DFT results

trirutile VTa2O6(100) slab, 7.1 Å film by r²SCAN (remark: not the ground state) => mean distance to the nearest neighbour 1.921 Å, distance between the film's outermost nuclei 6.791 Å, shortest distance between two atoms 1.843 Å
Al2AuZr(001) slab in Cmcm, No. 63, 13.4 Å film by r²SCAN => mean distance to the nearest neighbour 2.662 Å, distance between the film's outermost nuclei 12.55 Å, shortest distance between two atoms 2.551 Å
TlCdInBr6 in P312, (11-20) surface, 7.0 Å film by HSE06 => mean distance to the nearest neighbour 2.629 Å, distance between the film's outermost nuclei 6.356 Å, shortest distance between two atoms 2.504 Å
Sn4AuSb(110) slab in C2/c, No. 15, 11.4 Å film by PBEsol => mean distance to the nearest neighbour 2.825 Å, distance between the film's outermost nuclei 8.985 Å, shortest distance between two atoms 2.712 Å
Al5CoRu4(110) slab in P4/mmm, No. 123, 4.2 Å film by r²SCAN => mean distance to the nearest neighbour 2.502 Å, distance between the film's outermost nuclei 2.277 Å, shortest distance between two atoms 2.424 Å
MnMo2V6(001) slab in C2/m, No. 12, 18.9 Å film by r²SCAN => mean distance to the nearest neighbour 2.466 Å, distance between the film's outermost nuclei 17.99 Å, shortest distance between two atoms 2.319 Å
Al3Pt(100) slab in Pnma, No. 62, 10.2 Å film by r²SCAN => mean distance to the nearest neighbour 2.489 Å, distance between the film's outermost nuclei 8.822 Å, shortest distance between two atoms 2.447 Å
BaRh2Sb in R-3m, (10-10) surface, 3.9 Å film by r²SCAN => mean distance to the nearest neighbour 2.717 Å, distance between the film's outermost nuclei 4.069 Å, shortest distance between two atoms 2.535 Å
Ga2Zn4Y(100) slab in Cmmm, No. 65, 10.1 Å film by r²SCAN => mean distance to the nearest neighbour 2.597 Å, distance between the film's outermost nuclei 8.537 Å, shortest distance between two atoms 2.399 Å
LaPtGa2Al in Imm2, (100) surface, 12.8 Å film by r²SCAN => mean distance to the nearest neighbour 2.640 Å, distance between the film's outermost nuclei 10.97 Å, shortest distance between two atoms 2.429 Å
ordered Cd0.8Zn0.2S0.2Te0.8(11-20) slab in R3m, No. 160, 8.9 Å film by HSE06 => mean distance to the nearest neighbour 2.653 Å, distance between the film's outermost nuclei 7.547 Å, shortest distance between two atoms 2.478 Å
TlCs2Sb(010) slab in P2_1/m, No. 11, 4.7 Å film by HSE06 => mean distance to the nearest neighbour 3.269 Å, distance between the film's outermost nuclei 3.802 Å, shortest distance between two atoms 2.744 Å
VAgRb2Se4(100) slab in Fddd, No. 70, 5.9 Å film by r²SCAN => mean distance to the nearest neighbour 2.636 Å, distance between the film's outermost nuclei 8.113 Å, shortest distance between two atoms 2.238 Å
MgRuO4 in P21/c, (001) surface, 10.0 Å film by r²SCAN => mean distance to the nearest neighbour 1.851 Å, distance between the film's outermost nuclei 9.354 Å, shortest distance between two atoms 1.743 Å
Ni3PtCo2(0001) slab in R-3m, No. 166, 6.2 Å film by r²SCAN => mean distance to the nearest neighbour 2.482 Å, distance between the film's outermost nuclei 4.198 Å, shortest distance between two atoms 2.472 Å
Sn2Pd4YMg(11-20) slab in R-3m, No. 166, 4.6 Å film by r²SCAN => mean distance to the nearest neighbour 2.696 Å, distance between the film's outermost nuclei 2.743 Å, shortest distance between two atoms 2.647 Å